First-principles data

Crystal, Space group, Case, Method, Result
BaAg2SiTe2Se2, #5, -, r²SCAN+rVV10 and r²SCAN, orientationally averaged clamped-ion permittivity 7.59
BiGaTe, #6, T/K = 600, r²SCAN+rVV10, median free path of the heat carriers 13 nm; median heat-carrier speed 1.2 km s⁻¹; thermal-conductivity-weighted median phonon lifetime 12 ps